* Sn2SbAsSTe4 (C2/m, monoclinic): HSE06 calculated band gap 0.24 eV
* Sr2HfPbO6 (P21/c, monoclinic): vdW-DF-C09 calculated Eg^dir 2.645 eV